Simulation summary

With HSE06, we obtain for the (010) face of RhSbO₄ (P2₁/c, No. 14) (9.2 Å film) an E_surf of 1.49 J/m². Calculations on the (110) face of Co-Pd-Ni compound Co₂Pd₂Ni (I4mm, No. 107) (3.7 Å film) with GGA-PBEsol yield an E_surf of 2.24 J/m². With r2SCAN+SOC, we obtain for the (110) face of Mg-Ti-Nb compound MgTi₂Nb (P4/mmm, No. 123) (7.0 Å film) an E_surf of 1.80 J/m². Calculations on the (100) surface of TiNb (P4/nmm) (13.0 Å film) with r²SCAN yield an E_surf of 2.06 J/m². With HSE06, we obtain for the (010) face of zirconium ruthenium palladium silicide Zr₂Ru₃PdSi₃ (Amm2, No. 38) (21.7 Å film) (remark: doubtful: it includes the strain energy of another functional's geometry) an E_surf of 2.49 J/m². Calculations on the (010) face of MoCS (Cmc2₁, No. 36) (10.1 Å film) with LDA (remark: doubtful: it includes the strain energy of another functional's geometry) yield an E_surf of 0.14 J/m². With r²SCAN, we obtain for the (100) surface of ZrAuCu (I4mm) (8.5 Å film) an E_surf of 1.92 J/m². With GGA-PBEsol, we obtain for the (112̄0) face of LaCoPoO₆ (P312, No. 149) (5.2 Å film) an E_surf of 0.65 J/m². With r²SCAN, we obtain for the (10-10) surface of La3IrPd2Sn3 (P-62m) (19.6 Å film) an E_surf of 1.08 J/m². Calculations on the (110) face of Mg-Ni-Ag compound Mg₂NiAg (Fm3̄m, No. 225) (6.7 Å film) with HSE06 (remark: doubtful: it includes the strain energy of another functional's geometry) yield an E_surf of 1.02 J/m². With SG4, we obtain for the (0001) face of Mo-Zn compound MoZn₃ (P6₃/mmc, No. 194) (15.5 Å film) (remark: doubtful: it includes the strain energy of another functional's geometry) an E_surf of 1.94 J/m². Calculations on the (110) face of W-Ru-Ga compound WRu₂Ga (P4/mmm, No. 123) (4.2 Å film) with optB88-vdW (remark: doubtful: it includes the strain energy of another functional's geometry) yield an E_surf of 2.18 J/m².